Relaxed structures from a DFT study of these cases:
- Si on N's site with added H near the interface of Si3N4 on the polar faces of GaN
- Si on N's site near the interface of Si3N4 on the polar faces of GaN

They can include metastable forms and reference structures, such as a clean host or a free molecule. Learned potentials proposed many of the starting structures, and made any amorphous part.

A periodic cell (Ga75H22N145Si51, charge +3, net moment 3 μB), relaxed in r2SCAN:
293
Lattice="11.4786 0 0 -0.4415 11.4701 0 -0.2932 -0.2245 23.9293" pbc="T T T"
N 10.153 1.235 0.416
N 0.028 6.618 0.519
N 9.178 4.393 0.668
N 6.121 4.974 0.749
N 6.985 1.964 0.79
N 3.836 2.713 0.825
N 0.759 3.56 0.818
N 3.062 5.755 0.849
N 2.162 8.856 0.82
N 10.534 9.634 0.776
N 4.302 11.095 0.769
N 1.678 0.43 0.904
N 8.28 7.342 0.895
N 5.254 8.068 0.854
N 7.389 10.406 0.973
Ga 8.727 2.497 1.234
Ga 9.199 10.982 1.241
Ga 0.377 1.689 1.329
Ga 1.783 7.013 1.3
Ga 10.114 7.817 1.273
Ga 6.521 0.279 1.447
Ga 3.392 0.906 1.427
Ga 5.686 3.169 1.394
Ga 2.575 4.066 1.449
Ga 10.939 4.856 1.388
Ga 7.834 5.542 1.426
Ga 4.757 6.256 1.39
Ga 3.929 9.339 1.448
Ga 0.837 10.172 1.371
Ga 6.983 8.619 1.51
N 10.086 7.813 3.25
N 9.182 10.957 3.231
N 0.327 1.757 3.309
N 8.786 2.497 3.262
N 10.955 4.808 3.307
N 7.858 5.519 3.343
N 1.703 7.053 3.286
N 6.524 0.196 3.401
N 3.496 0.954 3.38
N 5.648 3.253 3.359
N 2.564 3.988 3.395
N 4.809 6.311 3.365
N 6.986 8.62 3.419
N 3.929 9.363 3.372
N 0.815 10.113 3.43
Ga 10.44 9.633 3.807
Ga 1.695 0.527 3.866
Ga -0.041 6.569 3.92
Ga 8.301 7.306 3.92
Ga 2.184 8.788 3.911
Ga 10.076 1.234 3.974
Ga 7.006 1.994 3.951
Ga 3.906 2.735 4.02
Ga 0.794 3.51 3.985
Ga 9.201 4.257 3.96
Ga 6.091 5.017 3.998
Ga 3.03 5.782 3.963
Ga 5.231 8.075 4.034
Ga 7.441 10.426 3.986
Ga 4.343 11.154 4.045
N 10.463 9.643 5.797
N 1.694 0.483 5.901
N 7.006 1.978 5.93
N 0.811 3.491 5.949
N 9.212 4.27 5.923
N 6.096 5.018 5.946
N 3.017 5.794 5.938
N -0.038 6.535 5.865
N 8.271 7.309 5.855
N 2.153 8.828 5.901
Ga 0.804 10.132 5.88
N 10.095 1.213 5.951
N 3.894 2.73 5.975
N 5.21 8.094 5.978
N 7.46 10.406 5.956
N 4.336 11.151 5.996
Ga 10.066 7.805 6.296
Ga 7.862 5.533 6.529
Ga 6.991 8.619 6.546
Ga 6.56 0.201 6.597
Ga 3.449 0.957 6.62
Ga 0.374 1.721 6.622
Ga 8.759 2.488 6.578
Ga 5.668 3.231 6.58
Ga 2.577 4.013 6.594
Ga 10.98 4.768 6.562
Ga 4.78 6.294 6.583
Ga 1.702 7.064 6.568
Ga 3.889 9.372 6.606
Ga 9.216 10.913 6.616
H 0.654 10.294 7.937
N 8.754 2.525 8.536
N 5.665 3.221 8.538
N 11.012 4.731 8.532
N 7.831 5.515 8.48
N 4.804 6.293 8.544
N 1.775 7.093 8.53
N 6.935 8.655 8.509
N 6.551 0.192 8.566
N 3.466 0.987 8.583
N 0.407 1.718 8.612
N 2.587 4.02 8.567
Si 10.139 8.046 8.576
N 3.856 9.373 8.551
N 9.219 10.982 8.595
N 0.86 10.249 8.929
Ga 9.202 4.313 9.14
Ga 10.079 1.297 9.222
Ga 6.998 1.978 9.191
Ga 3.918 2.757 9.225
Ga 6.096 4.977 9.165
Ga 3.066 5.779 9.213
Ga 0.154 6.388 9.243
Ga 8.037 7.258 9.199
Ga 5.176 8.101 9.151
Ga 7.455 10.415 9.211
Ga 4.324 11.15 9.19
Ga 0.86 3.48 9.262
Ga 2.154 8.847 9.306
Ga 1.781 0.573 9.409
Ga 10.55 9.984 9.649
N 9.202 4.356 11.062
N 6.146 4.993 11.117
N -0.03 6.621 11.119
N 8.327 7.379 11.074
N 5.245 8.062 11.087
N 4.281 11.103 11.13
N 10.069 1.263 11.165
N 6.999 1.97 11.16
N 3.911 2.769 11.189
N 3.016 5.805 11.164
N 2.15 8.841 11.245
N 7.456 10.409 11.18
N 0.836 3.534 11.263
N 1.749 0.478 11.374
N 10.563 9.841 11.574
Ga 6.488 0.164 11.721
Ga 8.771 2.581 11.718
Ga 10.954 4.85 11.712
Ga 4.811 6.263 11.722
Ga 6.989 8.623 11.742
Ga 5.684 3.226 11.793
Ga 7.871 5.61 11.763
Ga 10.103 7.928 11.757
Ga 3.945 9.298 11.8
Ga 3.535 0.989 11.916
Ga 0.343 1.733 11.921
Ga 2.616 4.05 11.931
Ga 1.708 7.058 11.881
Ga 9.097 11.067 12.018
Ga 0.974 10.141 12.137
H 0.151 1.556 13.449
N 6.128 -0.019 13.55
H 3.87 1.165 13.496
N 8.93 2.957 13.571
N 10.785 5.191 13.622
N 5.005 6.104 13.617
N 10 7.796 13.642
N 6.986 8.278 13.611
N 8.068 5.771 13.665
N 2.979 4.242 13.837
N 1.418 7.107 13.786
N 4.071 8.678 13.774
N 5.597 3.14 13.885
N 9.039 0 13.979
H -0.032 4.521 14.049
N 1.6 9.807 14.009
H 6.572 3.378 14.107
Si 9.138 4.571 14.122
Si 8.404 7.417 14.175
Si 5.501 7.611 14.223
H 4.274 9.61 14.171
Si -0.218 6.826 14.297
Si 4.601 4.645 14.384
H 0.454 2.67 14.481
Si 2.402 8.324 14.529
H 9.342 10.977 14.535
Si 5.602 1.312 14.563
Si 6.967 11.171 14.644
Si 8.829 1.727 14.744
N 0.546 3.415 15.177
N 7.249 1.369 15.293
Si 2.151 3.94 15.315
Si 0.905 10.596 15.286
N 1.529 0.809 15.502
N 10.679 10.644 15.69
N 9.191 4.322 15.785
N 4.655 0.47 15.898
N 10.1 1.84 15.926
N 3.336 2.775 15.898
N 5.701 7.639 15.926
N 8.476 7.862 15.87
N 6.586 10.165 15.938
N -0.385 6.788 16.035
N 4.737 4.833 16.105
Si 10.608 3.462 16.207
N 2.814 8.034 16.204
Si -0.101 0.805 16.294
Si 3.029 1.167 16.272
H 9.027 5.11 16.399
N 1.962 5.277 16.422
Si 7.045 8.583 16.46
Si 9.808 7.587 16.918
Si 4.39 7.934 16.929
N 1.296 10.033 16.917
Si 5.278 10.868 16.932
Si 4.581 3.352 17.006
H 6.446 2.053 17.068
Si 3.463 5.409 17.218
Si 0.499 5.759 17.179
Si -0.36 10.198 17.317
N 4.253 9.586 17.539
N 11.085 4.213 17.635
Si 2.517 9.171 17.627
N 5.715 2.349 17.723
H 6.817 6.038 17.844
N 2.602 1.348 17.92
N -0.131 0.32 18.013
N 10.308 8.915 17.955
N 9.403 6.434 18.104
N 4.086 6.698 18.12
N 6.864 0.116 18.176
N 3.508 3.993 18.194
N 7.093 8.76 18.165
H 1.991 0.631 18.29
N 0.607 6.751 18.604
H 8.74 2.141 18.666
Si 7.931 5.984 18.803
Si 2.673 2.718 18.941
Si 7.381 10.355 18.889
N 9.647 2.203 19.123
Si 10.066 3.882 19.07
Si 5.925 1.261 19.163
N 8.363 4.42 19.343
N 2.117 8.844 19.348
Si 10.364 0.684 19.424
Si 10.571 6.509 19.39
N 8.986 10.671 19.507
Si 6.509 8.123 19.731
Si 10.114 9.298 19.658
Si 4.288 6.279 19.844
Si 1.614 7.264 19.949
N 4.986 -0.076 19.952
N 1.304 3.021 19.96
N 3.825 2.291 20.107
N 10.939 4.975 20.089
N 5.432 4.893 20.155
N 2.575 5.852 20.27
N 7.504 6.856 20.257
N 9.898 7.771 20.331
N 4.903 7.921 20.288
N 6.648 9.751 20.324
N 6.405 2.465 20.371
Si 7.124 4.025 20.436
N 2.147 0.315 20.489
Si 1.139 4.648 20.612
N -0.022 9.88 20.617
Si 1.723 10.06 20.588
Si 3.779 0.731 20.787
Si 4.902 3.358 20.753
Si 4.788 9.731 20.809
Si 1.132 1.587 21.047
N 10.993 0.929 21.13
H -0.383 10.694 21.132
Si 8.693 7.369 21.484
H 0.176 8.234 21.528
N 0.703 7.36 21.558
N 3.14 9.876 21.682
Si 7.269 10.095 21.92
N 8.362 0.289 22.13
N 7.359 4.296 22.169
N 0.789 4.823 22.319
N 8.211 8.746 22.333
N 4.51 3.638 22.403
N 9.545 6.018 22.358
N 5.536 10.147 22.408
H 7.557 0.832 22.467
N 4.078 0.94 22.463
Si 9.799 1.263 22.476
N 1.673 2.285 22.533
N 10.122 3.035 22.5
H 5.492 6.118 22.551
Si -0.166 6.223 22.629
Si 8.966 4.388 22.822
Si 5.781 4.72 22.93
Si 4.058 10.832 22.949
Si 3.426 2.405 23.032
Si 0.38 3.344 23.024
H 1.916 8.658 23.726
H 10.205 9.404 23.68
H 7.915 7.268 23.814
H 4.996 7.887 23.762
H 6.849 10.101 23.925

A periodic cell (Ga75H22N145Si51, charge +1, net moment 1 μB), relaxed in r2SCAN:
293
Lattice="11.4786 0 0 -0.4415 11.4701 0 -0.2932 -0.2245 23.9293" pbc="T T T"
H 7.198 10.334 0.006
N 10.159 1.233 0.432
N 0.031 6.624 0.538
N 9.182 4.395 0.671
N 1.688 0.435 0.821
N 6.99 1.963 0.795
N 3.838 2.711 0.834
N 0.763 3.558 0.827
N 6.125 4.976 0.751
N 3.06 5.768 0.848
N 2.171 8.854 0.8
N 10.535 9.634 0.764
N 4.302 11.091 0.782
N 8.297 7.352 0.916
N 5.253 8.076 0.872
N 7.407 10.411 0.991
Ga 8.736 2.494 1.237
Ga 0.402 1.673 1.343
Ga 1.792 7.028 1.33
Ga 10.131 7.836 1.319
Ga 0.847 10.182 1.342
Ga 9.222 10.976 1.281
Ga 6.523 0.275 1.449
Ga 3.372 0.9 1.445
Ga 5.688 3.169 1.395
Ga 2.582 4.081 1.45
Ga 10.947 4.861 1.393
Ga 7.839 5.548 1.426
Ga 4.752 6.259 1.394
Ga 6.985 8.622 1.519
Ga 3.912 9.338 1.48
N 0.356 1.73 3.325
N 8.794 2.499 3.262
N 10.965 4.809 3.313
N 7.865 5.525 3.344
N 1.71 7.09 3.321
N 10.103 7.84 3.3
N 0.829 10.124 3.321
N 9.21 10.946 3.265
N 6.533 0.192 3.403
N 3.474 0.943 3.398
N 5.651 3.251 3.36
N 2.57 3.998 3.395
N 4.816 6.314 3.369
N 6.984 8.621 3.428
N 3.903 9.362 3.403
Ga 7.012 1.991 3.95
Ga -0.025 6.57 3.931
Ga 8.306 7.316 3.925
Ga 10.539 9.677 3.894
Ga 1.684 0.445 3.972
Ga 10.091 1.236 3.977
Ga 3.899 2.728 4.014
Ga 0.808 3.494 3.979
Ga 9.207 4.26 3.959
Ga 6.094 5.018 3.998
Ga 3.03 5.799 3.962
Ga 5.219 8.081 4.039
Ga 2.117 8.862 4.004
Ga 7.458 10.424 3.994
Ga 4.343 11.154 4.048
N 10.097 1.227 5.948
N 7.009 1.978 5.927
N 0.818 3.496 5.938
N 9.213 4.274 5.921
N 6.105 5.019 5.945
N 3.025 5.797 5.934
N -0.031 6.535 5.89
N 8.29 7.311 5.864
N 10.544 9.675 5.855
N 1.691 0.451 5.953
N 3.9 2.736 5.967
N 5.215 8.092 5.981
N 2.116 8.874 5.965
N 7.469 10.402 5.961
N 4.347 11.152 5.996
Ga 10.098 7.836 6.221
Ga 7.869 5.536 6.531
Ga 6.565 0.199 6.597
Ga 3.45 0.961 6.611
Ga 0.386 1.723 6.617
Ga 8.76 2.491 6.578
Ga 5.67 3.23 6.577
Ga 2.58 4.016 6.589
Ga 10.982 4.757 6.566
Ga 4.785 6.292 6.585
Ga 1.726 7.08 6.573
Ga 6.99 8.617 6.554
Ga 3.883 9.371 6.604
Ga 0.803 10.156 6.62
Ga 9.23 10.922 6.614
H 9.309 8.673 7.634
N 8.739 2.54 8.532
N 5.657 3.212 8.532
N 11.016 4.68 8.525
N 7.822 5.512 8.482
N 4.808 6.286 8.542
N 1.788 7.071 8.525
N 6.921 8.65 8.519
N 3.851 9.37 8.548
N 6.552 0.189 8.564
N 3.469 0.976 8.568
N 0.401 1.709 8.599
N 2.588 4.013 8.557
N 0.836 10.202 8.607
N 9.201 11.024 8.589
Si 10.105 8 8.692
Ga 9.201 4.316 9.139
Ga 5.157 8.1 9.149
Ga 10.07 1.316 9.209
Ga 6.992 1.975 9.19
Ga 3.904 2.743 9.22
Ga 6.084 4.963 9.166
Ga 3.063 5.777 9.208
Ga 0.138 6.368 9.164
Ga 7.975 7.238 9.243
Ga 2.103 8.87 9.245
Ga 7.46 10.417 9.211
Ga 4.323 11.144 9.18
Ga 1.755 0.478 9.297
Ga 0.867 3.458 9.257
Ga 10.597 10.024 9.537
N 9.194 4.363 11.062
N 6.136 4.987 11.116
N -0.046 6.627 11.067
N 8.302 7.376 11.102
N 5.237 8.06 11.084
N 4.28 11.101 11.118
N 10.061 1.276 11.154
N 6.993 1.973 11.158
N 3.899 2.768 11.174
N 3.01 5.809 11.15
N 2.13 8.85 11.201
N 7.445 10.414 11.181
N 1.733 0.449 11.281
N 0.832 3.534 11.251
N 10.57 9.853 11.508
Ga 6.474 0.171 11.726
Ga 8.766 2.586 11.716
Ga 10.957 4.863 11.689
Ga 4.797 6.261 11.724
Ga 10.104 7.944 11.732
Ga 6.971 8.633 11.75
Ga 5.665 3.218 11.795
Ga 7.856 5.602 11.776
Ga 1.688 7.063 11.841
Ga 3.923 9.296 11.771
Ga 3.502 0.981 11.877
Ga 0.355 1.72 11.875
Ga 2.608 4.058 11.94
Ga 9.104 11.068 11.983
Ga 0.964 10.143 12.103
H 0.206 1.514 13.408
H 3.775 1.131 13.456
N 6.108 0.004 13.556
N 8.936 2.96 13.568
N 10.793 5.198 13.607
N 5.017 6.104 13.611
N 9.996 7.807 13.624
N 6.981 8.285 13.615
N 8.074 5.773 13.672
N 2.954 4.279 13.806
N 1.404 7.135 13.753
N 4.064 8.681 13.757
N 5.581 3.138 13.87
N 9.025 0.006 13.968
H -0.017 4.53 14.033
N 1.597 9.823 13.993
H 6.553 3.385 14.097
Si 9.15 4.574 14.116
H 4.266 9.616 14.146
Si 8.404 7.424 14.165
Si 5.495 7.608 14.217
Si -0.216 6.837 14.278
Si 4.559 4.649 14.368
H 0.451 2.652 14.467
Si 2.394 8.333 14.507
H 9.326 10.98 14.521
Si 5.587 1.33 14.588
Si 6.953 11.183 14.642
Si 8.826 1.73 14.741
N 0.554 3.398 15.159
N 7.246 1.38 15.297
Si 2.178 3.903 15.277
Si 0.901 10.598 15.278
N 1.519 0.806 15.513
N 10.673 10.638 15.688
N 3.374 2.732 15.848
N 9.207 4.321 15.776
N 4.652 0.448 15.91
N 10.099 1.835 15.922
N 5.697 7.643 15.922
N 8.476 7.866 15.864
N 6.586 10.169 15.935
N -0.385 6.789 16.022
N 4.714 4.828 16.095
Si 10.623 3.455 16.192
N 2.808 8.035 16.186
Si -0.103 0.8 16.295
Si 3.02 1.173 16.287
H 9.048 5.106 16.395
N 1.957 5.254 16.4
Si 7.042 8.586 16.454
Si 9.809 7.583 16.91
Si 4.38 7.921 16.92
N 1.291 10.025 16.912
Si 5.269 10.859 16.933
Si 4.542 3.335 16.989
H 6.427 2.056 17.072
Si 3.45 5.388 17.211
Si 0.506 5.75 17.163
Si -0.363 10.192 17.313
N 4.25 9.571 17.544
N 11.086 4.205 17.626
Si 2.513 9.163 17.62
N 5.696 2.351 17.725
H 6.815 6.038 17.839
N 2.591 1.346 17.931
N -0.143 0.311 18.012
N 10.305 8.91 17.952
N 9.4 6.427 18.093
N 4.068 6.689 18.112
N 6.857 0.113 18.179
N 3.496 3.994 18.201
N 7.09 8.76 18.162
H 2.05 0.603 18.347
N 0.609 6.744 18.595
H 8.737 2.136 18.674
Si 7.929 5.983 18.799
Si 2.671 2.724 18.939
Si 7.375 10.353 18.89
N 9.646 2.199 19.126
Si 10.066 3.879 19.062
Si 5.915 1.265 19.158
N 8.358 4.417 19.338
N 2.111 8.841 19.348
Si 10.362 0.678 19.426
Si 10.57 6.505 19.378
N 8.981 10.664 19.511
Si 6.505 8.116 19.727
Si 10.112 9.289 19.657
Si 4.281 6.267 19.835
N 4.979 -0.078 19.956
N 1.298 3.019 19.965
Si 1.609 7.26 19.951
N 3.816 2.288 20.118
N 10.932 4.972 20.083
N 5.431 4.891 20.169
N 2.569 5.85 20.278
N 7.5 6.851 20.252
N 9.901 7.762 20.324
N 4.897 7.914 20.282
N 6.642 9.745 20.324
N 6.403 2.463 20.372
Si 7.116 4.027 20.435
N 2.145 0.309 20.509
Si 1.13 4.646 20.614
N -0.026 9.88 20.611
Si 1.719 10.055 20.594
Si 3.778 0.73 20.797
Si 4.897 3.357 20.754
Si 4.783 9.726 20.81
N 10.992 0.927 21.136
Si 1.133 1.588 21.053
H -0.385 10.696 21.124
Si 8.695 7.363 21.473
H 0.169 8.227 21.528
N 0.708 7.362 21.567
N 3.139 9.867 21.686
Si 7.265 10.086 21.92
N 8.365 0.279 22.142
N 7.363 4.295 22.171
N 0.778 4.823 22.323
N 8.209 8.737 22.327
N 4.513 3.632 22.409
N 9.547 6.018 22.363
N 5.533 10.14 22.411
H 7.561 0.823 22.48
N 4.081 0.933 22.473
Si 9.804 1.255 22.49
N 1.678 2.293 22.534
N 10.123 3.028 22.51
H 5.495 6.119 22.557
Si -0.163 6.229 22.642
Si 8.97 4.387 22.825
Si 5.783 4.719 22.93
Si 3.428 2.4 23.041
Si 0.382 3.344 23.034
Si 4.053 10.823 22.96
H 1.95 8.629 23.707
H 10.161 9.388 23.672
H 7.954 7.286 23.833
H 4.986 7.906 23.781

A periodic cell (Ga75H22N145Si51, charge -1, net moment 1 μB), relaxed in r2SCAN:
293
Lattice="11.4786 0 0 -0.4415 11.4701 0 -0.2932 -0.2245 23.9293" pbc="T T T"
N 10.158 1.237 0.417
N 0.031 6.632 0.524
N 9.176 4.404 0.663
N 6.122 4.98 0.75
N 1.683 0.44 0.806
N 6.983 1.968 0.778
N 3.832 2.717 0.83
N 0.758 3.564 0.821
N 3.053 5.774 0.833
N 2.162 8.86 0.798
N 10.528 9.641 0.752
N 4.295 11.095 0.777
N 8.287 7.359 0.903
N 5.242 8.081 0.868
N 7.394 10.416 0.978
Ga 8.727 2.5 1.245
Ga 0.396 1.677 1.347
Ga 1.786 7.033 1.339
Ga 10.125 7.842 1.319
Ga 0.838 10.189 1.348
Ga 9.212 10.982 1.274
Ga 3.362 0.905 1.45
Ga 5.685 3.172 1.403
Ga 10.941 4.869 1.398
Ga 7.838 5.557 1.433
Ga 4.742 6.263 1.402
Ga 6.517 0.286 1.455
Ga 2.576 4.091 1.455
Ga 6.975 8.628 1.519
Ga 3.901 9.342 1.486
N 9.194 10.963 3.246
N 0.349 1.739 3.321
N 8.783 2.512 3.259
N 10.958 4.816 3.309
N 7.859 5.538 3.346
N 1.698 7.095 3.319
N 10.092 7.851 3.285
N 0.818 10.132 3.318
N 6.519 0.205 3.401
N 3.465 0.952 3.396
N 5.643 3.259 3.358
N 2.563 4.007 3.394
N 4.805 6.32 3.368
N 6.97 8.632 3.421
N 3.888 9.37 3.403
Ga -0.043 6.581 3.949
Ga 8.302 7.334 3.933
Ga 10.519 9.691 3.893
Ga 1.674 0.452 3.982
Ga 10.08 1.247 3.98
Ga 7.006 2.002 3.964
Ga 3.891 2.737 4.023
Ga 0.798 3.505 3.991
Ga 9.204 4.272 3.972
Ga 6.088 5.029 4.006
Ga 3.017 5.809 3.98
Ga 5.207 8.09 4.045
Ga 2.099 8.865 4.017
Ga 7.449 10.436 3.994
Ga 4.331 11.16 4.056
N 10.51 9.708 5.829
N 10.089 1.241 5.947
N 7.005 1.991 5.934
N 0.814 3.507 5.946
N 9.214 4.286 5.927
N 6.099 5.029 5.946
N 3.014 5.805 5.944
N -0.06 6.55 5.884
N 8.261 7.333 5.868
N 1.687 0.463 5.954
N 3.898 2.744 5.972
N 5.196 8.102 5.979
N 2.094 8.876 5.974
N 7.452 10.421 5.953
N 4.335 11.159 6.001
Ga 10.052 7.874 6.27
Ga 7.868 5.545 6.543
Ga 6.556 0.211 6.604
Ga 3.443 0.97 6.623
Ga 0.379 1.734 6.627
Ga 8.761 2.505 6.589
Ga 5.667 3.243 6.589
Ga 2.576 4.023 6.605
Ga 10.985 4.782 6.592
Ga 4.777 6.302 6.595
Ga 1.696 7.077 6.603
Ga 6.97 8.641 6.56
Ga 3.862 9.374 6.616
Ga 0.781 10.171 6.629
Ga 9.215 10.931 6.613
H -0.36 8.352 7.618
N 8.751 2.544 8.544
N 5.667 3.222 8.544
N 7.829 5.508 8.484
N 4.821 6.287 8.547
N 6.883 8.674 8.508
N 6.553 0.2 8.569
N 3.481 0.988 8.582
N 0.411 1.708 8.61
N 2.602 4.009 8.573
N 11.042 4.68 8.55
N 1.813 7.055 8.552
N 3.845 9.374 8.56
N 0.863 10.233 8.623
N 9.202 11.021 8.58
Si 10.16 7.95 8.678
Ga 9.226 4.331 9.14
Ga 8.058 7.297 9.115
Ga 10.082 1.308 9.211
Ga 7.004 1.982 9.194
Ga 3.921 2.75 9.229
Ga 6.111 4.98 9.167
Ga 3.077 5.778 9.216
Ga 5.16 8.102 9.151
Ga 2.096 8.861 9.25
Ga 7.465 10.412 9.196
Ga 4.328 11.143 9.178
Ga 1.766 0.485 9.312
Ga 0.875 3.459 9.267
Ga 0.136 6.394 9.261
Ga 10.603 9.986 9.502
N 8.346 7.381 11.035
N 9.224 4.356 11.071
N 6.168 4.99 11.119
N 5.255 8.056 11.091
N 4.295 11.097 11.126
N 10.076 1.268 11.161
N 7.01 1.965 11.169
N 3.928 2.765 11.195
N 3.046 5.794 11.167
N 0.019 6.576 11.178
N 2.149 8.835 11.219
N 7.463 10.403 11.172
N 1.765 0.449 11.323
N 0.857 3.509 11.273
N 10.59 9.838 11.503
Ga 6.5 0.154 11.717
Ga 8.783 2.583 11.714
Ga 10.987 4.831 11.723
Ga 7.896 5.628 11.735
Ga 4.83 6.255 11.72
Ga 10.14 7.918 11.708
Ga 7.011 8.606 11.718
Ga 5.699 3.231 11.799
Ga 3.941 9.288 11.769
Ga 3.539 0.981 11.869
Ga 0.367 1.706 11.89
Ga 2.626 4.05 11.942
Ga 1.733 7.042 11.879
Ga 9.124 11.048 11.963
Ga 0.975 10.129 12.097
H 0.186 1.518 13.426
N 6.111 -0.047 13.545
H 3.965 1.191 13.508
N 8.94 2.959 13.574
N 10.798 5.185 13.643
N 5.025 6.105 13.618
N 10.013 7.806 13.623
N 6.997 8.282 13.605
N 8.089 5.779 13.655
N 2.961 4.271 13.818
N 1.428 7.126 13.793
N 4.077 8.675 13.773
N 5.593 3.158 13.866
N 9.02 0.007 13.974
N 1.617 9.819 14.009
H 6.561 3.386 14.116
H -0.017 4.522 14.074
Si 9.149 4.574 14.115
H 4.285 9.616 14.143
Si 8.42 7.424 14.152
Si 5.512 7.609 14.21
Si -0.205 6.834 14.278
Si 4.573 4.647 14.362
Si 5.514 1.298 14.521
H 0.451 2.647 14.472
Si 2.411 8.331 14.521
H 9.319 10.979 14.516
Si 6.946 11.184 14.639
Si 8.805 1.724 14.736
N 0.56 3.378 15.182
N 7.213 1.376 15.27
Si 2.185 3.893 15.282
Si 0.911 10.592 15.283
N 1.522 0.801 15.516
N 10.683 10.63 15.693
N 9.195 4.316 15.782
N 4.639 0.42 15.913
N 10.085 1.828 15.927
N 3.377 2.72 15.856
N 5.708 7.64 15.923
N 8.486 7.868 15.861
N 6.591 10.169 15.94
N -0.378 6.788 16.03
N 4.719 4.822 16.096
Si 10.612 3.447 16.193
N 2.819 8.032 16.206
Si -0.106 0.798 16.285
Si 3.023 1.16 16.293
H 9.054 5.111 16.393
N 1.962 5.244 16.411
Si 7.051 8.586 16.448
Si 9.816 7.585 16.906
Si 4.394 7.918 16.925
N 1.304 10.03 16.926
Si 5.271 10.854 16.927
H 6.408 2.026 17.04
Si 4.548 3.328 16.982
Si 3.461 5.383 17.21
Si 0.509 5.746 17.162
Si -0.352 10.195 17.317
N 11.079 4.205 17.625
Si 2.526 9.16 17.624
N 4.265 9.563 17.56
N 5.701 2.338 17.713
H 6.819 6.039 17.836
N 2.591 1.343 17.936
N -0.142 0.315 18.01
N 10.315 8.911 17.953
N 9.403 6.433 18.094
N 4.082 6.682 18.114
N 6.865 0.112 18.177
N 3.508 3.989 18.201
N 7.1 8.758 18.161
H 2.043 0.605 18.351
H 8.746 2.135 18.642
N 0.613 6.74 18.597
Si 7.932 5.986 18.796
Si 2.674 2.724 18.936
Si 7.38 10.352 18.886
Si 5.924 1.264 19.149
N 9.641 2.2 19.121
Si 10.064 3.881 19.058
N 8.357 4.419 19.334
Si 10.364 0.682 19.422
Si 10.573 6.507 19.378
N 2.116 8.839 19.351
N 8.985 10.665 19.509
Si 6.508 8.118 19.725
Si 10.116 9.291 19.655
Si 4.286 6.266 19.834
N 4.981 -0.071 19.95
N 1.296 3.021 19.956
Si 1.613 7.258 19.95
N 3.81 2.294 20.124
N 10.93 4.972 20.08
N 5.434 4.891 20.165
N 7.502 6.852 20.25
N 2.574 5.849 20.276
N 9.904 7.765 20.323
N 4.901 7.915 20.282
N 6.642 9.748 20.32
N 6.402 2.466 20.363
Si 7.116 4.031 20.433
N 2.146 0.31 20.508
Si 1.128 4.644 20.612
N -0.023 9.882 20.61
Si 1.723 10.056 20.593
Si 3.779 0.734 20.795
Si 4.897 3.358 20.753
Si 4.785 9.733 20.806
Si 1.133 1.591 21.048
N 10.993 0.931 21.126
H -0.381 10.702 21.118
Si 8.698 7.365 21.471
H 0.175 8.227 21.523
N 0.712 7.36 21.559
N 3.143 9.872 21.681
Si 7.266 10.093 21.917
N 8.363 0.285 22.131
N 7.362 4.297 22.165
N 0.777 4.824 22.316
N 8.209 8.743 22.313
N 4.514 3.633 22.406
N 9.547 6.02 22.353
N 5.532 10.148 22.403
H 7.566 0.822 22.494
N 4.081 0.937 22.469
Si 9.806 1.257 22.493
N 1.678 2.3 22.525
N 10.122 3.034 22.498
H 5.496 6.115 22.549
Si -0.161 6.232 22.644
Si 8.968 4.39 22.824
Si 5.783 4.719 22.935
Si 3.426 2.403 23.042
Si 0.38 3.347 23.033
Si 4.052 10.828 22.963
H 1.941 8.632 23.706
H 10.164 9.397 23.659
H 7.939 7.288 23.822
H 4.97 7.908 23.777
H 6.874 10.115 23.927
